RPBE//rev-vdW-DF2 gives MoI on O/Mo(110) at an O precoverage of 8.0 atoms/nm² (1.12 nm² cell) (remark: the same calculation in rev-vdW-DF2 missed its lab check on clean surfaces; the layer rearranges into a higher form than its reference, and a lower one may exist) an E_form (ref. Mo(s), HI(g), H₂(g)) of 0.03 eV.
RPBE//rev-vdW-DF2 gives acac adsorbed on Al-terminated θ-CuAl2(001) precovered with 10.9 O per nm² (1.46 nm² cell, acac: acetylacetonate) (remark: the same calculation in rev-vdW-DF2 missed its lab check on clean surfaces; the surface itself rearranges; the layer has a lower arrangement that the search missed; may include a further rebuilding of the surface) an energy of formation from CH₄(g), H₂O(g) and H₂(g) of 4.34 eV and a change in E_ads with respect to the pristine surface (positive = less strongly bound) of -0.33 eV.
DD-PBE0 predicts that O_i in a-In-Ga-Zn-O (In:Ga:Zn = 1:3:2) (at a site where it rests at charge 0 as a peroxide ion, with O bonded to Zn at 1.98 Å, Zn at 2.07 Å, and O bonded to Ga at 1.85 Å, Ga at 2.13 Å, Fermi level at the conduction band minimum, against ½O2) (remark: a learned potential made the glass; not checked against measurements, and a related check on crystals missed; one site in one model; includes a lasting rearrangement of the glass) has a charged-state formation energy (q = -2) of -2.31 eV.
rev-vdW-DF2 gives SiCl₃ adsorbed on the Co(0001) surface (remark: this method missed its lab check) an energy of formation from HCl(g), SiH₄(g) and H₂(g) of -3.83 eV.
r²SCAN+rVV10//rev-vdW-DF2 gives SiH₂Cl adsorbed on Si-terminated NbSi₂(10-12) precovered with 5.2 I per nm² (1.53 nm² cell) (remark: the same calculation in rev-vdW-DF2 missed its lab check on clean surfaces) an energy of formation from SiH₄(g), HCl(g) and H₂(g) of -1.44 eV and a change in E_ads with respect to the pristine surface (positive = less strongly bound) of 0.40 eV.
r²SCAN+rVV10//rev-vdW-DF2 predicts that CCCC on the Al-terminated (110) surface of Al₃Ta (remark: the same calculation in rev-vdW-DF2 missed its lab check) has an energy of formation from CH₄(g) and H₂(g) of 8.55 eV.
r²SCAN+rVV10//rev-vdW-DF2 gives CHCHO adsorbed on the Cu(111) surface (remark: the same calculation in rev-vdW-DF2 missed its lab check) an energy of formation from CH₄(g), H₂O(g) and H₂(g) of 3.20 eV.
HISS predicts that substitutional N at the O site in a-InGaZnO with In:Ga:Zn = 2:3:1 (at an O site originally bonded to Ga at 1.91 Å, Zn at 1.95 Å, Zn at 1.98 Å, In at 2.20 Å, Fermi level at the conduction band minimum, against ½N2 and ½O2) (remark: a learned potential made the glass; not checked against measurements, and a related check on crystals missed; one site in one model) has a charged-state formation energy (q = -1) of 2.96 eV.
RPBE//rev-vdW-DF2 gives COOH adsorbed on Rh(111) with a precoverage of 6.0 CO nm⁻² (1.01 nm² cell) (remark: the same calculation in rev-vdW-DF2 missed its lab check on clean surfaces) an energy of formation from H₂O(g), CH₄(g) and H₂(g) of 2.11 eV and a change in E_ads with respect to the pristine surface (positive = less strongly bound) of 0.10 eV.
optB88-vdW//rev-vdW-DF2 gives SiIN(C(CH3)(NCH3))(CH3) adsorbed on Ru/Si-terminated CsCl-type RuSi(110) (remark: the same calculation in rev-vdW-DF2 missed its lab check) an E_form relative to CH₄, NH₃, SiH₄, HI and H₂ gases of 1.06 eV.
r²SCAN+rVV10//rev-vdW-DF2 predicts that Al/Ni-terminated NiAl(110) with adsorbed CH₂CHNH (remark: the same calculation in rev-vdW-DF2 missed its lab check) has an energy of formation from CH₄(g), NH₃(g) and H₂(g) of 2.18 eV.
HSE06 (relaxed in HSE06) predicts that the F_O defect in amorphous InGaZnO₄ with a low mass density of 4.75 g cm⁻³ (at an O site originally bonded to Zn at 1.95 Å, Zn at 2.00 Å, Zn at 2.05 Å, In at 2.06 Å, Fermi level at the conduction band minimum, against ½F2 and ½O2) (remark: a learned potential made the glass; not checked against measurements; one site in one model) has a charged-state formation energy (q = +1) of -1.05 eV and a charged-state formation energy (q = -1) of 0.65 eV.
r²SCAN+rVV10//rev-vdW-DF2 gives SiHCl adsorbed on Ir(111) (remark: the same calculation in rev-vdW-DF2 missed its lab check) an energy of formation from SiH₄(g), HCl(g) and H₂(g) of -3.15 eV.
HISS predicts that interstitial C near the interface of SiO₂ with the ±c faces of 4H-SiC (4.5 Å into the amorphous SiO2 from interface 2, the C face, (000-1), of 4H-SiC against SiO2, bonded to 1 O + 1 Si at charge +2, bonded to 1 O + 2 Si at charge -2, Fermi level at the VBM of 4H-SiC, against graphite) (remark: one site in one model; not converged with the cell's size; not checked against measurements) has a ΔHf (q = -1) of 7.82 eV.
DD-PBE0 predicts that the V_O+H complex in a-InGaO with In:Ga = 1:1 (mean over sites, Fermi level at the conduction band minimum, against ½O2 and ½H2) (remark: a learned potential made the glass; not checked against measurements; some of its traps are shallow in r2SCAN, and may ionise in a larger cell) has a charged-state formation energy (q = -1) of 4.41 eV.
HSE06 (relaxed in HSE06) predicts that interstitial O in amorphous Ga-Zn oxide (Ga:Zn = 5:1) (at a site where it rests at charge 0 as a peroxide ion, with O bonded to Ga at 1.87 Å, and O bonded to Ga at 1.87 Å, Ga at 2.11 Å, Fermi level at the conduction band minimum, against ½O2) (remark: a learned potential made the glass; not checked against measurements, and a related check on crystals missed; one site in one model; includes a lasting rearrangement of the glass) has a charged-state formation energy (q = -1) of -0.20 eV and a charged-state formation energy (q = -2) of -2.48 eV.
optB88-vdW//rev-vdW-DF2 predicts that Ru(CH3CH)Cp(CO)2 adsorbed on Ru(0001) (remark: the same calculation in rev-vdW-DF2 missed its lab check; some starts fell apart, so it may be short-lived) has a formation energy relative to Ru(s), CH₄(g), H₂O(g) and H₂(g) of 8.38 eV.
r²SCAN+rVV10//rev-vdW-DF2 predicts that Si-terminated HfSi(210) (lattice constants b < c < a) with adsorbed SiClCH₃ (remark: the same calculation in rev-vdW-DF2 missed its lab check; some starts fell apart, so it may be short-lived) has a formation energy w.r.t. CH₄(g) + SiH₄(g) + HCl(g) + H₂(g) of -1.63 eV.
rev-vdW-DF2 predicts that SiBr2Cl adsorbed on Sc/Si-terminated ScSi(010) (axes c < a < b) (remark: this method missed its lab check; the program warned about an electronic state; some starts fell apart, so it may be short-lived) has a formation energy w.r.t. HCl(g) + SiH₄(g) + HBr(g) + H₂(g) of -4.92 eV.
optB88-vdW//rev-vdW-DF2 predicts that CHNH₂ bound to the silicon-terminated (10-11) face of hexagonal-phase MoSi₂ (remark: the same calculation in rev-vdW-DF2 missed its lab check) has an energy of formation from CH₄(g), NH₃(g) and H₂(g) of 0.86 eV.
RPBE//rev-vdW-DF2 gives SiClCH₃ adsorbed on the W(110) surface (remark: the same calculation in rev-vdW-DF2 missed its lab check; some starts fell apart, so it may be short-lived) a formation energy w.r.t. CH₄(g) + SiH₄(g) + HCl(g) + H₂(g) of -1.05 eV.
r²SCAN+rVV10//rev-vdW-DF2 predicts that CH₂C on the Si/Ti-terminated C54 TiSi₂(131) surface (a < b < c setting) (remark: the same calculation in rev-vdW-DF2 missed its lab check) has an energy of formation from CH₄(g) and H₂(g) of 1.94 eV.
RPBE//rev-vdW-DF2 gives carbon adatom on the (110) face of RhAl with both aluminum and rhodium in the terminating layer (remark: the same calculation in rev-vdW-DF2 missed its lab check) an energy of formation from CH₄(g) and H₂(g) of 3.30 eV.
HSE06 (relaxed in HSE06) predicts that substitutional N at the O site in a-InGaZnO with In:Ga:Zn = 2:1:3 (at an O site originally bonded to Zn at 1.94 Å, Zn at 1.97 Å, In at 2.12 Å, In at 2.27 Å, Fermi level at the conduction band minimum, against ½N2 and ½O2) (remark: a learned potential made the glass; not checked against measurements, and a related check on crystals missed; one site in one model) has a charged-state formation energy (q = +1) of 5.67 eV, a charged-state formation energy (q = 0) of 4.86 eV and a charged-state formation energy (q = -1) of 4.03 eV.